formula & symmetry & system & method & result & experimental value \\
\hline
Sn$_2$PdNb$_2$ & Imma & - & r2SCAN meta-GGA & density 8.92 g/cm³; energy above competing phases 75 meV/atom; cohesive energy 4.95 eV/atom; states at Fermi level 0.65 per eV per atom & - \\
V$_2$Ti$_2$MgN$_5$ & C2/m & - & r2SCAN meta-GGA & density 5.21 g/cm³; energy above competing phases 22 meV/atom; cohesive energy 5.98 eV/atom; states at Fermi level 0.10 per eV per atom & - \\
Re$_3$WC$_2$ & P3m1 & - & r2SCAN meta-GGA & density 18.07 g/cm³; energy above competing phases 61 meV/atom; cohesive energy 7.68 eV/atom; states at Fermi level 0.33 per eV per atom & - \\
GaPdTa & F$\bar{4}$3m & - & r2SCAN meta-GGA & density 11.09 g/cm³; cohesive energy 5.22 eV/atom & - \\
Al$_2$NbC$_3$ & R$\bar{3}$m & - & r2SCAN+rVV10 & density 4.50 g/cm³; energy above competing phases 79 meV/atom; cohesive energy 6.51 eV/atom; states at Fermi level 0.13 per eV per atom & - \\
Sr4ZnO5 & C2/m & - & r2SCAN meta-GGA & density 5.13 g/cm³; energy above competing phases 19 meV/atom; cohesive energy 4.98 eV/atom & - \\
CaNF & P4/nmm & - & r2SCAN meta-GGA & density 3.15 g/cm³; energy above competing phases 76 meV/atom; cohesive energy 4.95 eV/atom & - \\
YRhZn & Pnma & - & r2SCAN meta-GGA & density 7.62 g/cm³; energy above competing phases -22 meV/atom; cohesive energy 4.43 eV/atom; states at Fermi level 0.48 per eV per atom & - \\
Sc$_2$FeCuO$_5$ & R3m & - & r2SCAN+U & density 4.44 g/cm³ & - \\
Ba2Bi2OSe4 & C2/m & - & r2SCAN meta-GGA & density 6.12 g/cm³; energy above competing phases 52 meV/atom; cohesive energy 3.87 eV/atom & - \\
Al$_5$Mo & P6$_3$22 & - & r2SCAN meta-GGA & density 4.22 g/cm³; energy above competing phases -15 meV/atom; cohesive energy 4.20 eV/atom; states at Fermi level 0.16 per eV per atom & Al5Mo (phase not stated): density = 3.981 g/cm³ (X-ray) \\
PaNiAg4 & C2 & - & r2SCAN meta-GGA & density 11.38 g/cm³; energy above competing phases 35 meV/atom; cohesive energy 3.82 eV/atom; states at Fermi level 0.45 per eV per atom & - \\
ZrPdF$_8$ & P2$_1$ & - & r2SCAN+rVV10 & density 3.93 g/cm³; energy above competing phases 106 meV/atom; cohesive energy 4.38 eV/atom & - \\
CoLa$_2$Sb$_3$ & Ibca & - & r2SCAN+rVV10 & density 6.95 g/cm³; energy above competing phases 88 meV/atom; cohesive energy 4.60 eV/atom; states at Fermi level 0.33 per eV per atom & - \\
ZrMgY$_2$O$_6$ & R3 & - & r2SCAN meta-GGA & density 4.96 g/cm³; energy above competing phases 100 meV/atom; cohesive energy 6.84 eV/atom & - \\
SrAg5Bi3 & P21/m & no spin & r2SCAN meta-GGA & density 9.19 g/cm³; cohesive energy 2.77 eV/atom; states at Fermi level 0.272 per eV per atom & - \\